ZnSnN₂ [R3m, #160], Al on the Sn site, on 1 of 7 sublattice sites / PBE / length of lattice vector a 3.378 Å / lattice parameter c 16.56 Å / average distance from the dopant site to its 4 nearest neighbors 1.932 Å / relative change in volume per atom -3.160 %
YPt₂Ga₂ [I4/mmm, #139] / PBE / length of lattice vector a 4.145 Å / lattice parameter c 10.77 Å / density 11.11 g cm⁻³ / average nearest-neighbor distance ⟨dNN⟩ 2.641 Å / closest atom–atom distance 2.481 Å
WMoSeTe3 [P3m1], Sb substituting for Se, 1 in 4 / rev-vdW-DF2 / length of lattice vector a 3.502 Å / lattice parameter c 13.66 Å / average distance from the dopant site to its 3 nearest neighbors 2.742 Å / relative change in volume per atom 0.406 %
PtAsF [P3m1, #156] / rev-vdW-DF2 / length of lattice vector a 3.450 Å / lattice parameter c 4.869 Å / density 9.563 g cm⁻³ / average nearest-neighbor distance ⟨dNN⟩ 2.410 Å / average interlayer distance d 4.869 Å